Formula; System; Functional; Remark; E − E(0.75 rock-salt CaO + 0.25 rock-salt MgO) [meV per formula unit]
Mg-substituted rocksalt CaO (4 Mg_Ca per 16-f.u. cell); one quasi-random cell, stress-free; PBEsol; not checked against measurements; 132.6